compound	symmetry	method	result
Zr$_{3}$C$_{2}$Sb$_{2}$	P$\bar{3}$m1, #164	r2SCAN meta-GGA	formation enthalpy -0.80 eV/atom
Rb$_{3}$W$_{2}$O$_{8}$	C2/m, #12	HSE06 hybrid DFT	calculated band gap E$_{g}$ 2.53 eV